PNO2F6 [C2/m] | HISS | calculated band gap 6.89 eV
Bi2SiO5 (bismuth metasilicate) [Cmc21, no. 36], shear strain of +2.4% between the [001] and [010] directions | r2SCAN+rVV10 | calculated band gap 3.21 eV
Hf4Al [I4/m, no. 87] | r²SCAN | calculated band gap 0.00 eV
HfTiMo2 [P4/mmm] | PBEsol+DMFT | calculated band gap 0.00 eV
α-quartz SiO2 [P3221], at 4 GPa | mBEEF | calculated band gap 7.19 eV [experimental value: SiO2 (quartz, P3121) at ambient pressure: band gap = 9.0 eV (approximate)]
In7PAs6 [R3m, no. 160], +1% [11-20] uniaxial strain | HSE06 | calculated band gap 0.42 eV
Rh2PtCuAl4 [R-3m] | HSE06 | calculated band gap 0.00 eV
MgCdAs4 [F222, no. 22] | PBEsol | calculated band gap 0.83 eV